First-principles data

r2SCAN gives cubic ZrZn22 (space group Fd-3m, #227) a mean atoms-in-molecules (AIM) basin volume for Zr of 15.3 Å^3 and a mean atoms-in-molecules (AIM) basin volume for Zn of 14.6 Å^3.